amorphous In-Zn mixed oxide with a molar In-to-Zn ratio of 1:2, O atom (bonded to 2 In and 1 Zn; to 2 In and 2 Zn without the defect; 2.88 Å from the defect) at an O vacancy with one H 2.9 Å away (charge -1; as H on metal; the missing O was bonded to 1 In and 3 Zn; the metals nearest to the vacant site are Zn at 1.5 Å, Zn at 1.6 Å, Zn at 1.9 Å, In at 2.7 Å and In at 2.9 Å); DFT (r2SCAN) (remark: such values missed their lab check; a learned potential made the glass; metals trap two of the electrons, and in HSE06 such forms are almost never as stable as charge +1); C_Q (e²qQ/h) of ¹⁷O 3.82 MHz; asymmetry parameter η of the electric field gradient tensor 0.27
EtSH adsorbed on bare WC(0001), ending in W, coverage 1.14 per nm², intact; vdW-DF2 (remark: at best metastable, as a reacted form is lower in r2SCAN+rVV10); shortest bond from adsorbate S to surface W 2.54 Å
a shorted capacitor of tetragonal (P4mm) PbTiO3 (001) on SrO-ended SrRuO3(001) and under Ag(001), 17 cation planes thick, ending in TiO2, cubic perovskite SrRuO3 and fcc Ag strained to fit the film, abrupt single-domain model, polarized away from the top interface, at the interface that the polarization points away from; r2SCAN+rVV10 (remark: not checked against measurements; the top electrode is strained by up to 5.0%); vertical distance between the outermost film cations and the electrode's surface plane 2.57 Å; corrugation of the electrode plane nearest the film 0.00 Å; total Bader charge in the interface-side half of the electrode slab 2.16 e/nm²; average net charge on the film's outermost oxygen atoms from Bader analysis -1.19 e; maximum height of the film's O atoms above its outermost cation plane 0.31 Å
monoclinic hafnium oxide in No. 14, Zr_Hf-Si_Hf associate, charge +1, spin 1/2, about C1 symmetry; r2SCAN on HSE06 geometries; integrated spin density summed over all Hf sites -0.02 electrons; integrated spin density summed over all O sites 1.03 electrons; integrated spin density summed over all Si sites -0.01 electrons; integrated spin density summed over all Zr sites 0.00 electrons
Hf(NH2)I* fragmentation step giving HfI* + NH2* on a HfN(100) slab with an Hf/N mixed termination; r2SCAN+rVV10//rev-vdW-DF2 (remark: the same calculation in rev-vdW-DF2 missed its lab check); reaction barrier measured from the adsorbed reactant 1.64 eV
substrate-free Hf0.5Zr0.5O2 film 6 cation layers thick, cut parallel to the (010) plane of the monoclinic P21/c crystal, Hf and Zr in alternate planes, at +3% biaxial strain, bare; r2SCAN+rVV10 (remark: not checked against measurements); mean Bader charge of the cations in cation layer 1, counted inward from the surface and averaged over the two faces 2.63 e; mean Bader charge of the cations in cation layer 2, counted inward from the surface and averaged over the two faces 2.65 e; mean Bader charge of the cations in cation layer 3, counted inward from the surface and averaged over the two faces 2.67 e
β-Si3N4(0001) surface with 6.0 NH2 and 6.0 NH groups per nm², N atom (in a molecule with no bond to the surface; bonded to 2 C and Mo; accepting an H bond from N; one of 2 alike) of intact adsorbed Mo(NtBu)2(NMe2)2, coverage 0.67 per nm²; r2SCAN ΔSCF on r2SCAN+rVV10 geometries (remark: not checked against measurements); N 1s core-level BE shift referenced to N bonded to 2 C and Mo in the isolated Mo(NtBu)2(NMe2)2 precursor -0.55 eV; initial-state part of the N 1s shift (relative to N bonded to 2 C and Mo in gaseous Mo(NtBu)2(NMe2)2) 0.21 eV; final-state (screening) part of the N 1s shift (relative to N bonded to 2 C and Mo in gaseous Mo(NtBu)2(NMe2)2) -0.76 eV
reaction Si2H6* → 2 SiH3* on Si-terminated CoSi2(111) precovered with 3.4 (EtCp) per nm², 1.49 nm² cell; rev-vdW-DF2 (remark: this method missed its lab check on clean surfaces' barriers; the layer has a lower arrangement that the search missed; DFT didn't follow the whole path); reaction barrier measured from the adsorbed reactant 2.06 eV; saddle-point energy with respect to the gaseous reactant 1.69 eV